Computed values

compound, symmetry, system, method, remark, result
zinc-blende GaSb, F-43m, Ag on Ga's site, r²SCAN+rVV10, the spin is unsure, N_unpaired (q = -1) 1; N_unpaired (q = -2) 0.0; Ag local moment for q = -1 (PAW sphere) 0.07 Bohr magnetons
AlN, P6_3mc, "decohesion at a (10-10) layer of bismuth atoms substituting for nitrogen, wurtzite, 1.62 Bi atoms/nm² (1 per 4 primitive surface cells), charge-neutral supercell, cleaved across an interlayer spacing of 1.79 Å, both faces terminated by Al and N", r²SCAN, -, energy per unit area to pull the two half-crystals rigidly apart by 0.25 Å 0.504 J m⁻²; energy per unit area to pull the two half-crystals rigidly apart by 0.45 Å 1.238 J m⁻²; energy per unit area to pull the two half-crystals rigidly apart by 0.65 Å 1.991 J m⁻²; energy per unit area to pull the two half-crystals rigidly apart by 0.9 Å 2.811 J m⁻²; energy per unit area to pull the two half-crystals rigidly apart by 1.4 Å 3.904 J m⁻²; energy per unit area to pull the two half-crystals rigidly apart by 2.2 Å 4.609 J m⁻²